Calculated properties

| formula | system | method | result |
|---|---|---|---|
| Fe(acac)3 adsorbed on α-cristobalite SiO2(101) with 4.9 single silanols per nm² | coverage 0.61 per nm², intact | r²SCAN+rVV10 | closest H···O hydrogen-bonding contact, surface O-H as donor 1.69 Å; maximum change in Fe–O bond length upon adsorption 0.070 Å; maximum change in C–O bond length upon adsorption 0.016 Å |
| octafluorocyclobutane adsorbed on Si(100)-(2×1), with one OH and one H on each dimer, and every OH on the same side of the row | coverage 0.85 per nm², intact | r²SCAN+rVV10 | shortest H-bond distance r(H···F), surface O-H donor 2.01 Å; maximum change in C–F bond length upon adsorption 0.013 Å |
| aniline adsorbed on β-Si3N4(0001) with 6.0 NH2 and 6.0 NH per nm² | coverage 0.67 per nm², intact | r²SCAN+rVV10 | H-bond distance (shortest), adsorbate N-H donor, H···N acceptor 2.08 Å; maximum change in C–N bond length upon adsorption -0.014 Å; maximum change in N–H bond length upon adsorption 0.010 Å |
| EtSH adsorbed on hydroxylated α-Al2O3(0001), with 15.3 bridging OH per nm² | coverage 0.73 per nm², intact | r²SCAN+rVV10 | S-H(ads)···O hydrogen bond length (shortest, H···O) 2.16 Å |